single Mo adatom on monolayer MoTe2 by r²SCAN+rVV10 (remark: functionals disagree on its spin) → shortest distance to an Te atom at the transition state of the lowest-barrier hop 2.92 angstrom, saddle-point height over the outermost atom of the clean surface, lowest-energy hopping path 2.30 angstrom, QTAIM (Bader) charge at the saddle point of the lowest-barrier hop 0.29 e, unsigned Hirshfeld spin moment of the adatom in the transition state for the easiest hop 5.00 μB